Computed values

Q: What does r2SCAN give for a Mo_Hf center (12-fold site) in Hf5Te4 (space group #87) (6.67% Mo substitution)?
A: The D(E) averaged from about 0.4 eV below to about 0.4 eV above E_F is 0.476 states/eV per atom.

Q: What does PBEsol give for Y6SbP2Se3 (space group P-1)?
A: The D(E) averaged from about 0.4 eV below to about 0.4 eV above E_F is 0.319 states/eV per atom.

Task: estimate the HISS result for Fe5Co7 (space group #156) (remark: doubtful: the cells may be in different spin or electronic states, so their differences needn't come from the stated change).
Answer: D(E) averaged from about 0.4 eV below to about 0.4 eV above E_F 0.329 states/eV per atom and spin polarisation of the electronic states near the Fermi level -39.75 %

Q: What does LDA give for a neutral Si vacancy in orthorhombic TiNiSi (space group Pnma) (24-atom cell)?
A: The D(E) averaged from about 0.4 eV below to about 0.4 eV above E_F is 0.718 states/eV per atom.

Q: What does PBEsol give for Ca4Zn2Al (space group #166)?
A: The D(E) averaged from about 0.4 eV below to about 0.4 eV above E_F is 0.673 states/eV per atom.

Q: What does mBEEF give for MgGa (space group Cmcm)?
A: The D(E) averaged from about 0.4 eV below to about 0.4 eV above E_F is 0.288 states/eV per atom.

Q: What does OFR2 give for a V_Ru^{0} center (site 2 of 2) in Ti5Ru4Zn (space group #123) (40-atom supercell)?
A: The D(E) averaged from about 0.4 eV below to about 0.4 eV above E_F is 0.473 states/eV per atom.

Task: estimate the r2SCAN+SOC result for a Cu_Ru center in RuNi3Al4 (space group #65) (1 out of 4).
Answer: D(E) averaged from about 0.4 eV below to about 0.4 eV above E_F 0.428 states/eV per atom

Task: estimate the HSE06 result for Ga substituting for Si (3-fold site) in La2CuSi2 (space group C2/m) (1 in 12).
Answer: D(E) averaged from about 0.4 eV below to about 0.4 eV above E_F 0.475 states/eV per atom

Task: estimate the PBEsol result for Co substituting for Ni in Mg3Ni4P4 (space group C2/m) (1 in 12).
Answer: D(E) averaged from about 0.4 eV below to about 0.4 eV above E_F 0.424 states/eV per atom

Q: What does r2SCAN give for a V_Ti^{0} center in Zr2TiAl3 (space group #194) (36-atom supercell) (remark: doubtful: the average over energy may be far from the value at the Fermi level itself, and can even change the other way)?
A: The D(E) averaged from about 0.4 eV below to about 0.4 eV above E_F is 0.789 states/eV per atom.

Task: estimate the HSE06 result for a Sn_Sb^{0} center in AuSnSb (space group #156) (27-atom supercell) (remark: doubtful).
Answer: D(E) averaged from about 0.4 eV below to about 0.4 eV above E_F 0.451 states/eV per atom

Task: estimate the PBEsol result for Ba3Fe2BiO9 (space group #164).
Answer: D(E) averaged from about 0.4 eV below to about 0.4 eV above E_F 0.253 states/eV per atom, spin polarisation of the electronic states near the Fermi level -13.46 % and highest spin magnetic moment among all atomic sites 2.762 μ_B

Q: What does PBEsol give for NbCo2Pt (space group #123)?
A: The D(E) averaged from about 0.4 eV below to about 0.4 eV above E_F is 0.653 states/eV per atom, the spin polarisation of the electronic states near the Fermi level is -24.23 % and the highest spin magnetic moment among all atomic sites is 0.472 μ_B.

Q: What does HSE06 give for a Po_i^{0} center in nickel polonide (space group #194) (32-atom supercell)?
A: The D(E) averaged from about 0.4 eV below to about 0.4 eV above E_F is 0.459 states/eV per atom.

Q: What does WC give for a V_Zn^{0} center (site 2 of 3) in Ba4PdZn3 (space group #25) (32-atom supercell)?
A: The D(E) averaged from about 0.4 eV below to about 0.4 eV above E_F is 0.782 states/eV per atom.

Task: estimate the SCAN+rVV10 result for ScMnFeCoC (space group #47).
Answer: D(E) averaged from about 0.4 eV below to about 0.4 eV above E_F 0.547 states/eV per atom, spin polarisation of the electronic states near the Fermi level -33.00 % and highest spin magnetic moment among all atomic sites 2.176 μ_B

Task: estimate the HSE06 result for a V_Ga^{0} center in ScAgGa (space group #157) (27-atom supercell).
Answer: D(E) averaged from about 0.4 eV below to about 0.4 eV above E_F 0.397 states/eV per atom

Task: estimate the r2SCAN+rVV10 result for Zr4FeCo (space group I422).
Answer: D(E) averaged from about 0.4 eV below to about 0.4 eV above E_F 0.934 states/eV per atom

Task: estimate the optB88-vdW result for Mg8Ag2In (space group #44).
Answer: D(E) averaged from about 0.4 eV below to about 0.4 eV above E_F 0.333 states/eV per atom

Task: estimate the r2SCAN+rVV10 result for an Ag_Ir center in Mg6IrBi2 (space group #157) (1 out of 6).
Answer: D(E) averaged from about 0.4 eV below to about 0.4 eV above E_F 0.312 states/eV per atom

Task: estimate the HSE06 result for PtNiGe (space group #129).
Answer: D(E) averaged from about 0.4 eV below to about 0.4 eV above E_F 0.124 states/eV per atom

Q: What does r2SCAN give for Nb4Mn6SiGe (space group #164)?
A: The D(E) averaged from about 0.4 eV below to about 0.4 eV above E_F is 0.822 states/eV per atom, the spin polarisation of the electronic states near the Fermi level is 10.63 %, the G_Hill is 109.0 GPa, the Hill Young's modulus E_H is 264.3 GPa, the highest spin magnetic moment among all atomic sites is 1.923 μ_B and the mixing enthalpy with respect to P63/mmc Nb2Mn3Ge and P63/mmc Nb2Mn3Si is 0.220 meV per atom.

Q: What does rMS-RPBEl give for a (110)-oriented gold surface (space group #12) (t_film = 9.9 Å)?
A: The D(E) averaged from about 0.4 eV below to about 0.4 eV above E_F is 0.291 states/eV per atom.